Simulation summary

Compound	Space group	Case	Theory	Shortest nitrogen-ruthenium distance [Å]
Ru	P6$_{3}$/mmc	pair of substitutional titanium (replacing ruthenium) and interstitial nitrogen atoms, 96-site supercell, 4.29 Å apart, sharing 1 host neighbour, N beside 6 Ru	DFT (r2SCAN)	1.98